DFT results

Task: estimate the r2SCAN result for triclinic Al$_{2}$Ga$_{5}$InO$_{12}$ (space group P1) (remark: doubtful: the cell isn't fully relaxed).
Answer: directional harmonic mean hole mass ⟨1/m$_{h}$*⟩⁻¹ 2.773 m_e, highest phonon frequency at q = 0 for the cell used in the calculation 761.2 cm^-1 and E$_{mix}$ (ref. In$_{3}$AlO$_{6}$ and Ga$_{3}$AlO$_{6}$, both R$\bar{3}$) 15.27 meV atom⁻¹

Q: What does PBEsol give for monoclinic Li$_{2}$PRbSSe$_{3}$ (space group Cm)?
A: The directional harmonic mean hole mass ⟨1/m$_{h}$*⟩⁻¹ is 1.073 m_e, the G$_{Hill}$ is 12.94 GPa, the VRH-averaged elastic modulus E is 33.29 GPa, the highest phonon frequency at q = 0 for the cell used in the calculation is 513.1 cm^-1, the E$_{mix}$ (ref. Li$_{2}$RbPS$_{4}$ and Li$_{2}$RbPSe$_{4}$, both I$\bar{4}$2m) is 2.312 meV atom⁻¹ and the Poisson's ratio (Voigt–Reuss–Hill average) is 0.286.

Q: What does GLLB-SC give for BaCaPCl (space group R3m)?
A: The directional harmonic mean hole mass ⟨1/m$_{h}$*⟩⁻¹ is 1.146 m_e.

Task: estimate the PBEsol result for rhombohedral PbSSeSr (space group R3m).
Answer: directional harmonic mean hole mass ⟨1/m$_{h}$*⟩⁻¹ 0.343 m_e, G$_{Hill}$ 29.44 GPa, VRH-averaged elastic modulus E 74.42 GPa, elastic constant C$_{11}$ 88.25 GPa and elastic constant C$_{12}$ 27.61 GPa

Q: What does r2SCAN+D4 give for monoclinic CaIn$_{2}$O$_{4}$ (calcium indate) (space group P2$_{1}$/m)?
A: The directional harmonic mean hole mass ⟨1/m$_{h}$*⟩⁻¹ is 1.850 m_e.

Q: What does LDA give for NaMgBN2 (space group I-4m2)?
A: The directional harmonic mean hole mass ⟨1/m$_{h}$*⟩⁻¹ is 1.419 m_e.

Q: What does TASK give for rhombohedral InO$_{2}$Rb (space group R$\bar{3}$m) (remark: doubtful)?
A: The directional harmonic mean hole mass ⟨1/m$_{h}$*⟩⁻¹ is 1.512 m_e.

Task: estimate the rVV10 result for rhombohedral CdMg$_{2}$O$_{4}$Zn (space group R3m).
Answer: directional harmonic mean hole mass ⟨1/m$_{h}$*⟩⁻¹ 1.173 m_e

Q: What does PBEsol give for Li2TlGaSe4 (space group I-4)?
A: The directional harmonic mean hole mass ⟨1/m$_{h}$*⟩⁻¹ is 0.508 m_e, the G$_{Hill}$ is 13.92 GPa, the VRH-averaged elastic modulus E is 36.75 GPa, the elastic constant C$_{11}$ is 43.99 GPa and the elastic constant C$_{12}$ is 25.39 GPa.

Task: estimate the LDA result for rhombohedral AlGa$_{5}$N$_{6}$ (space group R3).
Answer: directional harmonic mean hole mass ⟨1/m$_{h}$*⟩⁻¹ 0.500 m_e

Task: estimate the MGGAC result for cubic PRhTe (space group P2$_{1}$3).
Answer: directional harmonic mean hole mass ⟨1/m$_{h}$*⟩⁻¹ 0.316 m_e

Task: estimate the PBEsol result for monoclinic CaPbSn$_{2}$Te$_{4}$ (space group P2/m) (remark: doubtful).
Answer: directional harmonic mean hole mass ⟨1/m$_{h}$*⟩⁻¹ 0.071 m_e